Simulation summary

According to DFT-r2SCAN, CsCl-type FeSi has a mean Bader basin volume (Fe) of 10.8 Å³ and a mean Bader basin volume (Si) of 9.5 Å³.

According to DFT-r2SCAN, Ca2Pd4Zn5 (Fmmm) has a nearest neighbours (Pd–Zn) of 2.55 Å and a nearest neighbours (Ca–Pd) of 3.09 Å.

According to DFT-r2SCAN, monoclinic BaNbO(IO<sub>3</sub>)<sub>5</sub> (Cc, No. 9) has an elastic constant (C44) of 24.3 GPa, an elastic constant (C55) of 15.7 GPa, an elastic constant (C66) of 21.8 GPa, an elastic constant (C15) of -1.2 GPa, an elastic constant (C25) of -0.7 GPa and an elastic constant (C35) of 4.9 GPa.

According to DFT-r2SCAN, La2FeAl (Cm) has a states at the Fermi level of 0.47 per eV per atom.

According to r²SCAN+rVV10, monoclinic Ba<sub>3</sub>Sc<sub>2</sub>Bi<sub>4</sub> (C2/m, No. 12) has a volume of 38.8 Å³ per atom.

At the r²SCAN+rVV10 level, monoclinic Ba<sub>2</sub>GeSb<sub>2</sub> (P2<sub>1</sub>/c, No. 14) shows a nearest neighbours (Ge–Ge) of 2.44 Å, a nearest neighbours (Ge–Sb) of 2.60 Å and a nearest neighbours (Ba–Sb) of 3.47 Å.

According to DFT-r2SCAN, La2YCo2 (C2/c) has a mean Bader basin volume (La) of 27.6 Å³, a mean Bader basin volume (Y) of 20.5 Å³ and a mean Bader basin volume (Co) of 25.7 Å³.

According to DFT-r2SCAN, orthorhombic La<sub>2</sub>Cu<sub>3</sub>Ga<sub>5</sub> (Ibam, No. 72) has an absorption of a small sphere in water (400 to 700 nm) of 17 μm²/μm³ and an absorption of a small sphere in water (700 to 1350 nm) of 6.9 μm²/μm³.